Simulation summary

the bimolecular gas-phase exchange PtF$_6$ + BCl$_3$ → PtClF$_5$ + BCl$_2$F was studied in ωB97M-V//ωB97X-D3(BJ) (remark: not checked against measurements; strong spin-orbit coupling is left out), where its enthalpy of the transition state at 298 K relative to the separated reactants for step 2 of 2 on the triplet pathway equals -76.3 kJ/mol.
the gas-phase oxidative addition TaHCp2 + N2H4 → TaH(NH2)2Cp2 was studied in ωB97M-V//ωB97X-D3(BJ) (remark: this method missed its lab check on activation energies; strong spin-orbit coupling is left out), where its enthalpy of the transition state at 298 K relative to the separated reactants for step 2 of 2 on the triplet pathway equals 159.3 kJ/mol.